Computed values

zinc-blende CdS [F-43m], Bi on S's site by r²SCAN with HSE06 band edges (remark: this method missed its lab check on levels) -> zero-phonon transition energy for hole capture by the q = -1 defect 1.58 eV, Franck–Condon relaxation energy on hole trapping by the -1 charge state 0.33 eV, mean energy of the phonons coupled to hole capture by a centre of charge -1 21 meV, lower bound on the Huang–Rhys factor S for hole capture in charge state -1 15.4, classical hole capture barrier from the configuration coordinate diagram (initial charge -1) 1.19 eV, PL band width W(300 K) for hole capture by the -1 state 0.32 eV